Computed values

Ru5Ni2 (R-3m), (11-20) face, 6.6 Å slab
functional: HSE03
density of electronic states g(E) within roughly 0.2 eV on either side of the Fermi level: 0.974 states/eV per atom

Rh3Pt (I4/mmm), (100) face, 5.7 Å slab
functional: HISS
WF: 5.2 eV

Ag8In3 (C2/m)
functional: MS0
remark: doubtful: it includes the strain energy of another functional's geometry
E_f: -0.1 eV per atom

RuIr7 (Fm-3m)
functional: GGA-PBEsol
density of electronic states g(E) within roughly 0.4 eV on either side of the Fermi level: 0.935 states/eV per atom